First-principles data

Sc4AgAl3 (Pmmm), neutral point defect Al_Sc (next to 8 Al), 32 atoms per supercell, pure elements as reference by HSE06 (remark: doubtful: it includes the strain energy of another functional's geometry) → formation energy E_f 0.98 eV
Zr2Fe3Ge (P63/mmc), neutral point defect Zr_Fe, 36 atoms per supercell, pure elements as reference by r2SCAN → formation energy E_f 1.58 eV
Sr2Pd3AuGa4 (P-4m2), neutral point defect Vac_Ga (site 3 of 3), 30 atoms per supercell, pure elements as reference by HSE06 (remark: doubtful: it includes the strain energy of another functional's geometry) → formation energy E_f 1.20 eV
CaYSc2Se4 (P2/m), neutral Y-on-Ca antisite, 32-atom cell, from the pure elements by LDA (remark: doubtful: it includes the strain energy of another functional's geometry) → formation energy E_f 0.35 eV
Ba3Ge2Te6 (I4/mmm), neutral N interstitial, 33-atom cell, from the pure elements by LDA (remark: doubtful: it includes the strain energy of another functional's geometry) → formation energy E_f 0.81 eV
Hf5ZrN5 (C2/m), neutral point defect Vac_N (site 1 of 3), 33 atoms per supercell, pure elements as reference by HSE06 (remark: doubtful: it includes the strain energy of another functional's geometry) → formation energy E_f 3.47 eV
In3Ga4As7 (R3), neutral point defect Vac_As (site 2 of 3), 28 atoms per supercell, pure elements as reference by r2SCAN → formation energy E_f 3.88 eV
BaSrAgSb (F-43m), neutral point defect Vac_Ba, 32 atoms per supercell, pure elements as reference by SevenNet-0 (machine-learned potential) → formation energy E_f 2.14 eV